RPBE//rev-vdW-DF2 run on Si₃H₈/NiSi(010) (Ni/Si-terminated, axis convention b < a < c) (remark: the same calculation in rev-vdW-DF2 missed its lab check; an adsorbate has partly split; some starts fell apart, so it may be short-lived) finished: adsorption energy (negative if bound) = -0.45 eV, formation energy (against SiH4(g) and H2(g)) = -0.25 eV
HSE06 on r2SCAN geometries run on amorphous In-Ga-Zn-O (In:Ga:Zn = 2:1:2), Zn atom (neighbours O at 1.95, 1.97 and 2.04 Å; nearest metal Zn at 2.82 Å; 1.81 Å from the defect) with the most spin in its sphere at an O vacancy (charge +1; the missing O was bonded to 2 In and 2 Zn; nearest metals Zn at 1.8 Å, Zn at 1.9 Å, In at 2.2 Å, In at 2.6 Å and Ga at 3.3 Å) (remark: a learned potential made the glass; it may ionize in a larger cell; this form is never the stable one in HSE06) finished: net s spin on the atom (in its PAW sphere) = 0.054 electrons, net p spin on the atom (in its PAW sphere) = 0.047 electrons, net d spin on the atom (in its PAW sphere) = 0.008 electrons
scalar-relativistic PBE0 run on an isolated pair of neutral Mn and Cu atoms, lowest electronic state found, relative to the separate atoms (remark: not checked against measurements) finished: interaction energy (0.25 Å apart) = 7799.2 eV, interaction energy (0.3 Å apart) = 5039.6 eV, interaction energy (0.35 Å apart) = 3439.0 eV, interaction energy (0.4 Å apart) = 2430.7 eV, interaction energy (0.45 Å apart) = 1671.7 eV, interaction energy (0.5 Å apart) = 1168.0 eV
DD-r2SCAN run on monoclinic hafnium dioxide, Rh_Hf defect, ground-state configuration in each charge state (remark: the supercell may bias an open shell's anisotropy; not checked against measurements) finished: lowest principal value of the elastic dipole (positive if it expands the crystal) (charge 0) = -10.5 eV, middle principal value of the elastic dipole (positive if it expands the crystal) (charge 0) = -2.3 eV, highest principal value of the elastic dipole (positive if it expands the crystal) (charge 0) = 0.0 eV
r2SCAN+rVV10 run on initially bare CoSi2(111), ending in a Si-Co-Si trilayer, after adsorbing 0.9 F per nm², 1.10 nm² cell finished: mean Bader charge before the modification (surface Si bonded to 1 F of the added atoms) = 0.41 e, mean Bader charge after the modification (surface Si bonded to 1 F of the added atoms) = 1.18 e, mean length of the intact back bonds to Co before the modification (surface Si bonded to 1 F of the added atoms) = 2.264 Å, mean length of the intact back bonds to Co after the modification (surface Si bonded to 1 F of the added atoms) = 2.309 Å
rev-vdW-DF2 run on Ti(NH2)Cp adsorbed on N/Ti-terminated TiN(100) finished: net Bader charge on the adsorbate = 0.06 e, work function change on adsorption (one adsorbate per 1.07 nm²) = -0.02 eV, highest harmonic wavenumber of the adsorbate = 3436 cm-1
ωB97M-V/C-PCM//B3LYP-D4 with no outer waters run on [WO₂(OH)₂(H₂O)₂](aq) + C₄H₆O₅ ⇌ [WO(C₄H₄O₅)(OH)₂](aq) + 3 H₂O, ligand, in any protonation state: L-malate (remark: not checked against measurements, and ωB97M-V/SMD's mean absolute error on binding constants is 8.1 log units) finished: log10 of the equilibrium constant at 25 °C = 7.1
r2SCAN with HSE06 band edges run on 4H-carborundum, Coᵢ defect (remark: a lower state may be missing; a charge may not be stable) finished: highest stable charge = 3 e
B2GP-PLYP-D3(BJ)//ωB97X-D3(BJ) run on the gas-phase dissociative ionization e⁻ + VMe2 → VMe + CH3⁺ + 2 e⁻ (remark: not checked against measurements) finished: thermochemical threshold energy at 0 K = 12.16 eV
DFT (LDA) run on Hf-doped wurtzite AlN with Hf on 6.25% of cation sites and charge-compensating vacancies on 2.08% of cation sites, (0001) epitaxial film, -2% biaxial strain, alloy modeled by one Al₄₄Hf₃N₄₈ SQS (remark: not checked against measurements) finished: lattice constant a = 3.060 Å, lattice constant c = 5.031 Å
rev-vdW-DF2//r2SCAN+rVV10 run on amorphous SiO₂ film surface with an areal OH density of 4.1/nm², reaction [C6H4N3]* + HfCl4 → Cl* + [C6H4N3]HfCl3 at a full inhibitor layer of benzotriazole (bound by benzotriazole + OH* → C6H4N3* + H2O; 2.1 per nm²), less one molecule per cell,, cell footprint 1.45 nm² (remark: not checked against measurements; one patch of a glass that a learned potential made; the reference layer relaxed to a lower form; the slab has a lower form) finished: reaction energy (from the separated reactants to the adsorbed products) = 0.05 eV, reaction energy (from the separated reactants to the separated products) = 0.71 eV
PBE0-D3(BJ)//ωB97X-D3(BJ) run on the gas-phase ligand exchange SiH3N(CH3)2 + AlH(CH3)2 → SiH4 + Al(N(CH3)2)(CH3)2 (remark: not checked against measurements; the saddle lies below the separated products) finished: activation enthalpy at 298 K (from separated reactants, singlet path) = -55.4 kJ/mol
binary-encounter-Bethe (BEB) theory on Hartree-Fock orbitals with an ωB97M-V threshold run on gaseous Nb(NtBu)(OH)2, name: (tert-butylimido)dihydroxoniobium (remark: not checked against measurements; Hartree-Fock's electronic state may differ from DFT's) finished: peak total electron-impact ionization cross section = 20.4 Å², electron energy at the peak of the ionization cross section = 80 eV
DD-RSH-CAM run on disilicon dinitride oxide (Si₂ON₂) in Cmc2₁, K_Si defect (remark: the host's gap may be too wide) finished: transition level above valence band (-2/-3) = 4.73 eV, transition level below conduction band (-2/-3) = 3.38 eV
r2SCAN ΔSCF on r2SCAN+rVV10 geometries run on amorphous Al2O3 with 7.2 F per nm², O atom (bonded to C) of intact adsorbed CoCp(CO)2, coverage 0.90 per nm² (remark: not checked against measurements; one small patch, and a learned potential made the glass; the surface is metastable, as it has a lower form; a bond of the surface opens) finished: core-level O 1s binding-energy shift (relative to O bonded to C in gaseous CoCp(CO)2) = 0.66 eV, initial-state part of the O 1s shift (relative to O bonded to C in gaseous CoCp(CO)2) = 1.37 eV, final-state (screening) part of the O 1s shift (relative to O bonded to C in gaseous CoCp(CO)2) = -0.71 eV
RPBE at r2SCAN's lattice run on beta-trisilicon tetranitride in P6₃/m, Hᵢ defect, charge +1, C3 symmetry, local vibrational mode: the 3rd highest of 3, mostly of atoms other than the defect's H, 2-fold degenerate, in a phonon gap (remark: its lab check passed, but had no case like this; may lie within the host's longitudinal optical band) finished: harmonic wavenumber = 767 cm-1
LAK on r2SCAN geometries run on amorphous InGaZnO4, O atom (neighbours Ga at 1.89 Å (which has 4 O), Ga at 1.92 Å (4 O), In at 2.20 Å (5 O), Zn at 2.20 Å (5 O); 2.54 Å from the defect) at an O vacancy (charge +2; the missing O was bonded to 3 In and 1 Ga; nearest metals Ga at 2.2 Å, In at 2.2 Å, In at 2.3 Å, In at 2.6 Å and Ga at 3.4 Å) (remark: such values missed their lab check; a learned potential made the glass) finished: quadrupole coupling C_Q of ¹⁷O = 1.76 MHz, field-gradient asymmetry η = 0.57
HISS run on interstitial N₂ in amorphous InGaZnO_x (In:Ga:Zn = 3:1:2), cavity-adjacent site, molecular η¹-N₂ when q = 0, terminal N not metal-coordinated, bound N at r(In–N) = 2.47 Å, EC − EF = 0, relative to N₂(g) (remark: a learned potential made the glass; not checked against measurements; without dispersion; one site in one model) finished: formation energy (charge 0) = 2.34 eV
CCSD(T)//ωB97X-D3(BJ) run on gas-phase EI fragmentation pathway HfO(OH)₂ + e⁻ → Hf(OH)₂ + O⁺ + 2e⁻ (remark: not checked against measurements) finished: thermochemical threshold energy at 0 K = 20.30 eV
LAK + Boltzmann transport with a constant mean free path run on Ni₃ZnB₂ in C2/m, r²SCAN geometry, b < c < a setting (remark: not checked against measurements) finished: transverse orbital magnetoresistance Δρ/ρ (averaged over three axes, with field times mean free path at 100 T nm) = 1.2 %, transverse orbital magnetoresistance Δρ/ρ (averaged over three axes, with field times mean free path at 1000 T nm) = 36 %, longitudinal orbital magnetoresistance Δρ/ρ (averaged over three axes, with field times mean free path at 100 T nm) = 0.69 %, longitudinal orbital magnetoresistance Δρ/ρ (averaged over three axes, with field times mean free path at 1000 T nm) = 19 %
DFT (r2SCAN) run on interstitial Al in amorphous Ti₄₂C₁₇N₄₁, geometry-optimized from the largest cavities, site average (remark: not checked against measurements; a learned potential made the glass) finished: solution energy (against bulk Al) = -0.84 eV
CCSD(T)//ωB97X-D3(BJ) run on gas-phase dissociation GeMe2Et → GeMeEt + CH3 (remark: not checked against measurements) finished: bond dissociation energy at 0 K = 2.06 eV
ωB97M-V/SMD//B3LYP-D4 with no outer waters and a literature proton hydration energy run on aqueous half-reaction [Co(NH3)3(H2O)3]³⁺ + e⁻ ⇌ [Co(NH3)3(H2O)3]²⁺ (remark: this method missed its lab check; the method's mean absolute error on like measurements is 0.49 V; a species may have a lower form) finished: standard reduction potential vs SHE = 1.58 V
hybrid DFT (HSE06) run on diamond cubic elemental silicon, C_Si–Coᵢ pair, charge 0, spin 1/2, about C2v symmetry, nucleus: Si with 4 Si at 2.35 to 2.46 Å and 1 Co at 2.66 Å, 2.66 Å from the atom with the most spin, mean of 4 alike finished: net spin on the atom (in its Voronoi cell) = -0.023 electrons, net p spin on the atom (in its PAW sphere) = -0.010 electrons, net d spin on the atom (in its PAW sphere) = 0.001 electrons
hybrid DFT (HSE06) run on GaN (wurtzite), Be content 8.33% and Sn content 8.33% of cation sites, no applied stress, one SQS realization with cell contents Ga₄₀Be₄Sn₄N₄₈ (remark: not checked against measurements) finished: longitudinal sound speed along c at open circuit = 7.95 km/s
harmonic transition-state theory on rev-vdW-DF2 run on H loss from CH₃NH* to give CH₃N* and H* on the Si-terminated (210) facet of TiSi (axis convention b < c < a) (remark: this method missed its lab check on barriers) finished: log10 of the forward rate constant in s⁻¹ (200 °C) = 6.7, log10 of the forward rate constant in s⁻¹ (300 °C) = 7.9, log10 of the forward rate constant in s⁻¹ (400 °C) = 8.7, log10 of the backward rate constant in s⁻¹ (300 °C, per site at unit coverages) = 2.1
scalar-relativistic CCSD(T) run on Zr + Ta system (two neutral atoms in free space), vs. Ecm, classical scattering on the repulsive part of V(r), lowest state found (remark: not checked against measurements) finished: momentum-transfer cross section (at 100 eV) = 4.82 Å², momentum-transfer cross section (at 300 eV) = 3.20 Å², momentum-transfer cross section (at 1000 eV) = 1.86 Å², momentum-transfer cross section (at 3000 eV) = 1.04 Å²
r2SCAN on r2SCAN+rVV10 geometries run on NiAl(110) (clean surface), surface Al atom (bonded to 6 Ni and 2 Al, and to O of the adsorbate; 0.2 Å above the adsorbate-free surface's top heavy atom) beside intact adsorbed AlMe2(OiPr), coverage 1.08 × 10¹⁴ cm⁻² finished: Bader charge of Al (ground state) = 1.87 e, Bader charge of Al (with the core hole, counting its charge) = 0.54 e
B3LYP-D4/C-PCM with no outer waters run on aqueous [ZnF(H₂O)₅]⁺ ion, six-coordinate octahedral, total spin 0 finished: O-H bond length of the most positive H = 0.971 Å, zero-point energy = 321.1 kJ/mol, coordination number of Zn = 6
r2SCAN ΔSCF on HSE06 geometries run on model 2 of an amorphous SiO₂ film on amorphous InGaZnO₄, Si atom (bonded to 3 O at 1.62 to 1.64 Å and 1 In at 2.65 Å; 1.3 Å from the defect's centre; 1.2 Å into the amorphous SiO2 from the interface) at an O vacancy (charge 0; 0.4 Å into the amorphous SiO2 from the interface) in a stack (remark: atoms' shifts narrowly missed their lab check; one small model of the interface; includes a wider rearrangement of the stack; the frozen core made Si's shifts 12% too large in test molecules) finished: core-level Si 2p binding-energy shift (relative to the same atom without the defect) = -1.27 eV
a collision-limit estimate on PBE0-D3(BJ) run on the gas-phase reaction InMeF2 → InMeF + F (remark: not checked against measurements) finished: log10 of an upper bound on the high-pressure rate constant in s⁻¹ (200 °C) = -31.9, log10 of an upper bound on the high-pressure rate constant in s⁻¹ (300 °C) = -23.2, log10 of an upper bound on the high-pressure rate constant in s⁻¹ (400 °C) = -17.1
optB88-vdW//rev-vdW-DF2 run on ring fragment cyclo[C(CH₂CH₃)CH₂CH₂CH₂CH] adsorbed on the Si-terminated NiSi₂(111) facet (remark: the same calculation in rev-vdW-DF2 missed its lab check on binding energies) finished: harmonic free energy of adsorption at 10 Pa (200 °C) = 0.26 eV, harmonic free energy of adsorption at 10 Pa (300 °C) = 0.56 eV, harmonic free energy of adsorption at 10 Pa (400 °C) = 0.86 eV